First-principles data

r²SCAN+rVV10 gives the band of the umbrella of CH3 bonded to C (mixed with the wag of CH2 bonded to C and N; 2 modes per cell) at the reacting site before the step (O)2Hf(NEtMe)2* + H2O → (O)2Hf(NEtMe)(OH)* + HNEtMe (earlier: Hf(NEtMe)4 binds at O-H and loses NEtMe as HNEtMe, then the grafted group loses NEtMe as HNEtMe to another O-H) on a-SiO2 terminated by OH at an areal density of 4.1 nm⁻² (slab model with a cell area of 1.5 nm²) (remark: not checked against measurements; one small patch, and a learned potential made the glass) an infrared intensity (per cell, field normal to the surface) of 6.9 km/mol.